Simulation summary

monoclinic ZrO2, Cl-H pair (Cl_O–H_i), charge +1, spin 1/2, on the O site with 3 Zr at a mean 2.09 Å, about C1 symmetry, nucleus: O with 1 H at 0.97 Å and 3 Zr at 2.21 to 2.27 Å, 2.27 Å from the atom with the most spin
functional: DD-PBE0 on HSE06 geometries
remark: this charge is never the stable one
a_iso(¹⁷O): 1.70 MHz
anisotropic ¹⁷O hyperfine coupling constant b (A∥ = a + 2b): -2.03 MHz
¹⁷O NQCC: -5.59 MHz
Voronoi atomic spin population ρ: 0.022 electrons

monoclinic Ga2O3, substitutional Au on the Ga site, charge -1, spin 1/2, on the Ga site with 6 O at a mean 2.00 Å, about C1 symmetry, nucleus: O with 2 Ga at 1.81 to 1.91 Å and 1 Au at 2.15 Å, 2.15 Å from the atom with the most spin
functional: DD-PBE0 on HSE06 geometries
a_iso(¹⁷O): -66.9 MHz
anisotropic ¹⁷O hyperfine coupling constant b (A∥ = a + 2b): -21.2 MHz
¹⁷O NQCC: 5.35 MHz
Voronoi atomic spin population ρ: 0.123 electrons

ferroelectric orthorhombic HfO2, Zr-Zr pair (Zr_Hf–Zr_Hf), charge -1, spin 1/2, about C1 symmetry, nucleus: O with 2 Hf at 2.01 to 2.08 Å and 1 Zr at 2.19 Å, 3.58 Å from the atom with the most spin
functional: PBEsol on HSE06 geometries
remark: the electron may be partly the host's own
a_iso(¹⁷O): -13.5 MHz
anisotropic ¹⁷O hyperfine coupling constant b (A∥ = a + 2b): -3.90 MHz
¹⁷O NQCC: 1.51 MHz
Voronoi atomic spin population ρ: 0.057 electrons

HfZrO4 (space group Pc), W on Hf's site next to interstitial O, polar orthorhombic phase, Hf and Zr in alternate (001) planes, charge -2, spin 1, about C1 symmetry, nucleus: O with 1 W at 2.01 Å, 1 Zr at 2.11 Å and 1 Hf at 2.15 Å, 2.01 Å from the atom with the most spin
functional: HSE06
a_iso(¹⁷O): 2.01 MHz
anisotropic ¹⁷O hyperfine coupling constant b (A∥ = a + 2b): -2.19 MHz
¹⁷O NQCC: 3.11 MHz
η_Q: 0.65
Voronoi atomic spin population ρ: 0.068 electrons
integrated s spin density inside the atomic PAW sphere: -0.001 electrons

α-Al2O3 (space group R-3c, No. 167), Ga-N pair (Ga_Al–N_O), charge 0, spin 1/2, about C1 symmetry, nucleus: O with 4 Al at 1.86 to 1.97 Å, 2.83 Å from the atom with the most spin
functional: r2SCAN on HSE06 geometries
remark: in a test radical the isotropic part was over 25% off the all-electron value
a_iso(¹⁷O): -4.02 MHz
anisotropic ¹⁷O hyperfine coupling constant b (A∥ = a + 2b): -2.89 MHz

HfSiO4 (space group I41/amd), Fe on Hf's site, charge +1, spin 7/2, about C1 symmetry, nucleus: O with 1 Si at 1.61 Å and 1 Hf at 2.20 Å, 2.43 Å from the atom with the most spin
functional: DD-PBE0 on HSE06 geometries
a_iso(¹⁷O): -12.2 MHz
anisotropic ¹⁷O hyperfine coupling constant b (A∥ = a + 2b): -7.32 MHz
¹⁷O NQCC: 4.89 MHz
Voronoi atomic spin population ρ: 0.367 electrons

ZnO, substitutional Re on the Zn site, charge +3, spin 1, about C3v symmetry, nucleus: O with 3 Zn at 1.98 to 1.99 Å and 1 Re at 2.10 Å, 2.1 Å from the atom with the most spin
functional: r2SCAN on HSE06 geometries
remark: in a test radical the isotropic part was over 25% off the all-electron value
a_iso(¹⁷O): -1.32 MHz
anisotropic ¹⁷O hyperfine coupling constant b (A∥ = a + 2b): 1.34 MHz

rutile (TiO2), substitutional Ir on the Ti site, charge 0, spin 1/2, about C2h symmetry, nucleus: O with 1 Ir at 1.96 Å and 2 Ti at 1.97 to 1.98 Å, 1.96 Å from the atom with the most spin, mean of 2 alike
functional: DD-PBE0 on HSE06 geometries
a_iso(¹⁷O): -2.66 MHz
anisotropic ¹⁷O hyperfine coupling constant b (A∥ = a + 2b): -12.6 MHz
¹⁷O NQCC: -4.32 MHz
Voronoi atomic spin population ρ: 0.080 electrons

ZrSiO4 (space group I41/amd), F on O's site next to a vacancy of Zr, charge 0, spin 1/2, about C1 symmetry, nucleus: O with 1 Si at 1.69 Å and 1 Zr at 2.41 Å, with the most spin
functional: PBEsol on HSE06 geometries
remark: this charge is never the stable one
a_iso(¹⁷O): -17.5 MHz
anisotropic ¹⁷O hyperfine coupling constant b (A∥ = a + 2b): -93.4 MHz
¹⁷O NQCC: -9.67 MHz
Voronoi atomic spin population ρ: 0.645 electrons

tetragonal SrTiO3 (space group I4/mcm), Ag on Ti's site, charge 0, spin 1/2, about C1 symmetry, nucleus: O with 1 Ti at 1.96 Å, 1 Ag at 1.99 Å and 3 Sr at 2.62 to 2.82 Å, 1.99 Å from the atom with the most spin
functional: PBEsol on HSE06 geometries
remark: this charge is never the stable one; some of the distortion may be the host's own
a_iso(¹⁷O): -13.6 MHz
anisotropic ¹⁷O hyperfine coupling constant b (A∥ = a + 2b): -5.86 MHz
¹⁷O NQCC: -7.10 MHz
Voronoi atomic spin population ρ: 0.034 electrons

MgO, B-Li pair (B_Mg–Li_Mg), charge -1, spin 1/2, about Cs symmetry, nucleus: O with 1 B at 1.51 Å, 4 Mg at 2.07 to 2.33 Å and 1 Li at 2.13 Å, 1.51 Å from the atom with the most spin, mean of 2 alike
functional: r2SCAN on HSE06 geometries
remark: in a test radical the isotropic part was over 25% off the all-electron value
a_iso(¹⁷O): -68.0 MHz
anisotropic ¹⁷O hyperfine coupling constant b (A∥ = a + 2b): -7.02 MHz

C-type Y2O3, Si-vacancy pair (Si_Y–V_O), charge 0, spin 1/2, on the Y site with 6 O at a mean 2.28 Å, about C1 symmetry, nucleus: O with 3 Y at 2.17 to 2.20 Å, 3.36 Å from the atom with the most spin
functional: DD-PBE0 on HSE06 geometries
remark: this charge is never the stable one
a_iso(¹⁷O): -6.71 MHz
anisotropic ¹⁷O hyperfine coupling constant b (A∥ = a + 2b): -1.64 MHz
¹⁷O NQCC: 0.63 MHz
Voronoi atomic spin population ρ: 0.022 electrons